{"formula": "tetragonal CoAgAl2(1 1 0) surface", "sg": "#123", "case": "t_film = 8.1 Å", "xc": "r2SCAN meta-GGA", "remark": "doubtful", "vacuum work function [eV]": 4.72}